[hybrid DFT (HSE06)] LuMoN3 (Ama2): computed electronic band gap = 2.0 eV
[HSEsol] tetragonal Ta-Pd-Ga compound TaPd9Ga2 (P4/mmm, #123): density of electronic states g(E) within roughly 0.4 eV on either side of the Fermi level = 0.297 states/eV per atom
[DFT (r2SCAN)] tetragonal Zn-Ni compound ZnNi3 (I4/mmm, #139): net magnetization = 0.4 μB per atom
[DFT (PBEsol)] KAlTe2 (Cccm): atomic volume = 35 Å³/atom
[MACE-MPA-0 (machine-learned potential)] trigonal Nb-W-Mo compound Nb4W3Mo2 (P-3m1, #164): minimum optical phonon frequency ω_min at the Γ point (imaginary modes negative) = 110.2 cm-1
[DFT (LDA)] triclinic HfZr2S5Te (P1, #1), P1 order with 56% unlike pairs (remark: doubtful: it includes the strain energy of another functional's geometry): E_form = -1.7 eV per atom
[hybrid DFT (HSE06)] trigonal ordered TiS0.75Se0.25Te (P3m1, #156), on the lattice of Mo4S3SeTe4: computed electronic band gap = 0.0 eV
[hybrid DFT (HSE06)] wurtzite silicon carbide, started as wurtzite (remark: doubtful: it includes the strain energy of another functional's geometry): E_form = -0.3 eV per atom; vs experiment: SiC (phase not stated): formation enthalpy -65.3 kJ/mol (298 K)
[DFT (r2SCAN)] tetragonal magnesium scandium tin oxide (MgSc2SnO) (P4/mmm, #123): density of electronic states g(E) within roughly 0.2 eV on either side of the Fermi level = 0.583 states/eV per atom
[hybrid DFT (HSE06)] orthorhombic magnesium tetraboride (MgB4) (Pnma, #62), +3.6% biaxial strain in the (001) plane, other dimensions held: computed direct band gap = 0.878 eV, directionally averaged hole effective mass (harmonic mean) = 0.208 m₀, strain energy = 26.49 meV/atom, half-trace of the in-plane stress tensor (compression negative) = 12.61 GPa
[B1WC] FePSe (P21/c), -1.5% uniaxial strain along [001]: computed direct band gap = 1.664 eV
[PET-OMat-S (machine-learned potential)] rhombohedral Cr-Mn-Co-Al compound CrMnCo4Al2 (R-3m, #166): B_0 = 188 GPa
[PET-OMat-S (machine-learned potential)] cubic Ti-Co compound TiCo (Pm-3m, #221), -3.6% uniaxial strain along [111], other dimensions held: strain energy = 13.96 meV/atom, σ_uniaxial (tensile > 0) = -9.711 GPa
[DFT (LDA)] orthorhombic Co-Ni-Ag-Cu compound CoNiAgCu (Pmm2, #25): density of electronic states g(E) within roughly 0.2 eV on either side of the Fermi level = 1.146 states/eV per atom, average band velocity magnitude at E_F = 2.377 10⁵ m/s, degree of spin polarisation around E_F = -64.41 %, Voigt–Reuss–Hill shear modulus = 62.51 GPa, Young's modulus (Voigt–Reuss–Hill average) = 169.5 GPa, largest atomic spin magnetic moment = 1.548 Bohr magnetons
[DFT (r2SCAN)] rhombohedral gold tin antimonide (Au2SnSb2) (R-3m, #166), +1.5% biaxial strain in the (0001) plane: atomic volume = 24 Å³/atom
[DFT (PBEsol)] tetragonal Au-Cu compound Au4Cu (I4/mmm, #139): density of electronic states g(E) within roughly 0.2 eV on either side of the Fermi level = 0.303 states/eV per atom